Within ωB97X-D3(BJ), gaseous NiH2⁻ (doublet, anion of: nickel dihydride) is found to have an ω_1 (harmonic, 4 modes in ascending order) of 654 1/cm, an ω_2 (harmonic, 4 modes in ascending order) of 655 1/cm, an ω_3 (harmonic, 4 modes in ascending order) of 1454 1/cm and an ω_4 (harmonic, 4 modes in ascending order) of 1626 1/cm.
Within ωB97M-V//ωB97X-D3(BJ), gaseous H2NO⁺ (cation of: aminoxyl radical) is found to have a ground state multiplicity M of 1.
Within PBE0-D3(BJ)//ωB97X-D3(BJ), the electron-induced dipolar dissociation of gaseous ZnCl2 into Cl⁻ and ZnCl⁺ (remark: not checked against measurements) is found to have a thermodynamic threshold energy at 0 K of 9.77 eV.
Within ωB97X-D3(BJ), gaseous FeF2(CO)4⁺ (sextet, cation of: tetracarbonyldifluoroiron) (remark: a ground state's spin is unsure) is found to have a maximum C-Fe-F angle of 164 degrees and an angle F-Fe-F of 113 degrees.
Within DFT-HSE06, O_i in a-In-Ga-Zn-O (In:Ga:Zn = 1:3:6) (at a site where it rests at charge 0 as a peroxide ion, with O bonded to Ga at 1.92 Å, Zn at 2.02 Å, and O bonded to Zn at 2.05 Å, Zn at 2.06 Å, In at 2.65 Å) (remark: a learned potential made the glass; not checked against measurements, and a related check on crystals missed; a single hole may be bound too weakly; one site in one model) is found to have an effective correlation energy U of -0.83 eV.
Interstitial N in monoclinic zirconium dioxide (charge +2, spin 1/2, about C1 symmetry, nucleus: Zr with 7 O at 2.03 to 2.28 Å, 2.96 Å from the atom with the most spin) was studied in r²SCAN on HSE06 geometries (remark: the isotropic part is numerically unsure by about 3 MHz; the isotropic part lacks core polarization; in a test radical the isotropic part was over 25% off the all-electron value), where its isotropic ⁹¹Zr HFCC equals -13.8 MHz.
The reaction CH3* + H* → CH4(g) (recombinative desorption) at two top atoms that surface each other across a trough (Ge-CH3 and Ge-H) on Si(110) with H termination away from the reaction site (1.25 nm² cell) was studied in r²SCAN+rVV10 (remark: this method missed its lab check on barriers; a state with two lone dangling bonds may have a lower, spin-polarized form), where its reaction barrier referenced to the starting point of the path equals 2.40 eV and its activation energy of the reverse reaction starting from the adsorbed products equals 1.18 eV.
Within DFT-PBEsol, the ledge along [1-11] on the (110)-oriented surface of ruthenium aluminide (RuAl) (space group No. 221) (unreconstructed, one layer high, from the vicinal (3 2 -1) surface with terraces 6.1 Å wide, for the Al atom with 12 neighbours within 3.09 Å) is found to have a z − z_bulk (z along the outward normal of the vicinal surface) of 0.04 angstrom and an average change from bulk in the lengths of bonds to neighboring atoms of 0.1 %.
Random substitution of ruthenium by aluminum in Ru2Al3 (space group No. 139) (3.0 per 100 lattice sites, or 8% of the Ru sites) was studied in LDA on PBEsol geometries, where its density of states at the Fermi level equals 0.29 states/(eV atom).
Within ωB97M-V/SMD//B3LYP-D4, HCl-mediated In–N bond scission in the InN model cluster In(OH)2(H2O)-NHIn(OH)2(H2O) in water (3 further explicit waters, etchant at 1 mol/L, its parts already together, a path on which the metal first binds the new group) (remark: this method missed its lab check; includes the metal's uptake of water; the metal may hold too few waters; forms with a further bridge, which can be much lower, were left out) is found to have an E_elec(RC) rel. to isolated reactants of -155.3 kJ mol⁻¹, an electronic energy ΔE of the intact-bond intermediate with a new non-aqua ligand on the metal, measured from the isolated reactants of -176.3 kJ mol⁻¹, an electronic energy of TS2 (In-N bond cleavage) relative to the separated reactants of -111.6 kJ mol⁻¹ and an electronic energy of the product complex relative to the isolated reactants of -170.8 kJ mol⁻¹.
A surface Mo atom (bonded to 2 O, H and 10 Mo; 1.1 Å below the adsorbate-free surface's top heavy atom) beside reacted HBr (split into Br (on Mo) and H (on Mo)) on O-covered Mo(110) (0.50 ML, threefold sites, 2×1) (coverage 0.89 per nm²) was studied in RPBE ΔSCF on r²SCAN+rVV10 geometries (remark: other products may be lower), where its EB(Mo 3d5/2) (EF = 0, calibrated to one experimental line) equals 228.28 eV and its Mo 3d5/2 BE shift from the substrate signal equals 0.39 eV.
CaCu5 (space group P6/mmm) ((0001) top surface, current in that plane and perpendicular to [11-20], single crystal with fully diffuse surfaces) was studied in r²SCAN + a Boltzmann size-effect model (remark: not checked against measurements; its bulk resistivity comes from a calculation that missed its lab check), where its thin-film resistivity at 295 K and 5 nm thickness equals 14.6 μΩ-cm, its thin-film resistivity at 295 K and 10 nm thickness equals 11.3 μΩ-cm and its thin-film resistivity at 295 K and 20 nm thickness equals 9.34 μΩ-cm.